orthorhombic Pd<sub>2</sub>GeSi (C222) was studied in DFT-PBEsol, where its calculated band gap equals 0.00 eV. Within PET-MAD-S 1.6 (machine-learned potential), ScGe (Fm-3m) is found to have a volume of 21.1 Å³/atom. Within DFT-PBEsol, rhombohedral Y<sub>2</sub>Sc<sub>2</sub>GaN<sub>5</sub> (R3m) is found to have a volume of 12.1 Å³/atom. Within DFT (LDA), Sn5MgO6 (P4mm) (+1.6% biaxial strain in the (001) plane) is found to have a calculated band gap of 0.58 eV. Within DFT-PBEsol, TaNbCN (Pm) (+1% biaxial strain in the (001) plane) is found to have a first-shell Nb bond distance (max.) of 2.275 Å and a (001) out-of-plane strain of -0.558 %. hexagonal CoAg<sub>2</sub>Cu (P-6m2) was studied in DFT (r2SCAN) (remark: doubtful: it includes the strain energy of another functional's geometry), where its heat of formation equals 0.29 eV atom⁻¹. LiHg2 (P6/mmm) was studied in DFT-PBEsol, where its volume equals 20.8 Å³/atom. Within DFT (LDA), orthorhombic TaNbC<sub>2</sub> (Ama2) (remark: doubtful: it includes the strain energy of another functional's geometry) is found to have a ΔE vs. P-6m2 order of -0.217 meV atom⁻¹. orthorhombic NbO<sub>2</sub>F (niobium dioxide fluoride) (Amm2) was studied in vdW-DF-cx, where its heat of formation equals -2.88 eV atom⁻¹. La6PbSn (P4/mmm) was studied in DFT-PBE, where its density of electronic states g(E) within roughly 0.2 eV on either side of the Fermi level equals 1.405 states/eV per atom. Within MACE-MPA-0 (machine-learned potential), rhombohedral TiWC<sub>2</sub> (R-3m) (using the ZrWC<sub>2</sub> cell parameters) (remark: without LO-TO splitting) is found to have a top zone-centre optical mode of 535 cm-1. Measurements on Ta2O5 (phase not stated) find a band gap of 4.0 eV (n-type). monoclinic Ta<sub>2</sub>O<sub>5</sub> (tantalum(V) oxide) (Cm) (strained +4.5% in shear between [010] and [001]) was studied in HSE06@PBE, where its calculated band gap equals 4.96 eV.